First-principles data

- Mn$_3$Ir [P6$_3$/mmc, No. 194], (0001) slab, Mn$_3$Ir termination above Mn$_3$Ir: DFT (r2SCAN) tensile surface stress averaged over directions 1.3 N/m
- Co$_2$TiGe [Fm$\bar{3}$m, No. 225], (100) slab, half a plane of Co termination above TiGe: DFT (r2SCAN) tensile surface stress averaged over directions 2.9 N/m
- Sr$_2$W$_2$N$_5$ [C2/m, No. 12], (100) slab, N termination above W: DFT (r2SCAN) tensile surface stress averaged over directions 3.8 N/m
- MnV$_4$Se$_8$ [F$\bar{4}$3m, No. 216], (110) slab, Se (out of VSe) termination above half a plane of Se, V (out of VSe) and MnV$_2$Se$_4$: DFT (r2SCAN) tensile surface stress averaged over directions 0.3 N/m
- Y$_3$RhSi$_3$ [C2/m, No. 12], (20$\bar{1}$) slab, Y termination above YSi: DFT (r2SCAN) tensile surface stress averaged over directions 1.5 N/m
- UAs2 [P4/nmm], (100) surface, ending in UAs2 over UAs2: DFT (r2SCAN) tensile surface stress averaged over directions 0.9 N/m
- InV2O5 [Cmcm], (023) surface, ending in O over O, O, O, In and V2O: DFT (r2SCAN) tensile surface stress averaged over directions 1.6 N/m
- Nd2Zn5Sn [Cmcm], (001) surface, ending in half a plane of NdZnSn over Zn: DFT (r2SCAN) tensile surface stress averaged over directions 0.2 N/m
- Re$_2$N [P6$_3$/mmc, No. 194], (10$\bar{1}$0) slab, Re$_2$N termination above Re$_2$N: DFT (r2SCAN) tensile surface stress averaged over directions 3.5 N/m
- delta-Cr, (110) slab, half a plane of Cr termination above Cr: DFT (r2SCAN) tensile surface stress averaged over directions 0.9 N/m
- Ba2CaIn2P4 [C2/m], (100) surface, ending in P over In: r2SCAN+rVV10 tensile surface stress averaged over directions 0.1 N/m
- CaV4O10 [Aem2], (100) surface, ending in half a plane of O over VO: DFT (r2SCAN) tensile surface stress averaged over directions 0.3 N/m